MnFeCo2 in P4/mmm by DFT-r2SCAN → V/N 11.5 Å^3/atom
FePt2Zn in Pmmm by DFT-r2SCAN → abs(m_spin) on Fe (SOC) 3.38 μ_B, abs(m_spin) on Pt (SOC) 0.27 μ_B, net μ_spin (SOC) 3.81 μB per formula unit
AgAsS in Pnma by DFT-r2SCAN → average net Bader charge per Ag atom 0.38 e, average net Bader charge per As atom 0.30 e, average net Bader charge per S atom -0.68 e
TiRhPtAl in I-4m2 by DFT-r2SCAN (remark: metallic, and in good metals electrons carry most of the heat) → K/G 2.46, longitudinal sound velocity 5.56 km/s, transverse sound velocity 2.86 km/s, average sound speed v_avg 3.20 km/s, Debye temperature θD 391 K, κL,min 1.1 W m⁻¹ K⁻¹